Computed values

rev-vdW-DF2//r2SCAN+rVV10 run on HfF4(100) facet, reaction Hf* + 4 F* + CO(g) → Hf vacancy + HfF4(CO)(g) at a top Hf atom (originally bonded to 6 F), A = 1.52 nm² per surface cell (remark: not checked against measurements) finished: net reaction energy per atom removed = 2.41 eV